Computed values

Si-site Pt complexed with H in the vicinity of the Si(001)–SiO2 interface, in the silicon, 3.6 Å away from interface 1
functional: DFT (r2SCAN)
remark: one site in one model; one charge is only metastable; not checked against measurements
transition level above valence band of Si (-1/-2): 1.16 eV